Computed values

When HoPt3 [Pm-3m] is calculated with PBE, the shear modulus G is 74.7 GPa and the Young's modulus of elasticity is 196 GPa.
We ran r2SCAN on Co2 H1 Na1 O4 [P21/m] and found that its magnetization M is 0.00 μB/atom.
We ran r2SCAN+rVV10 on Au1 Gd1 Mg1 [P-62m] (remark: the magnetic order is undecided) and found that its magnetization M is 2.60 μB/atom.
We ran r2SCAN+rVV10 on K2CoS2 [Ibam] and found that its cell volume per atom is 25.1 A^3/atom.